First-principles data

1. amorphous SiO$_2$ bearing 4.1 silicon-bound CH$_3$ groups per square nanometer, surface O atom (bonded to 2 Si; 4.0 Å below the adsorbate-free surface's top heavy atom) beside reacted Hf(OiPr)4 (split into C9H21HfO3 (on O) and C3H7O (on Si)), 0.34 nm⁻² coverage: r2SCAN+rVV10 (remark: one small patch, and a learned potential made the glass; other products may be lower) shortest bond length O-Si 1.61 Å, longest bond length O-Si 1.62 Å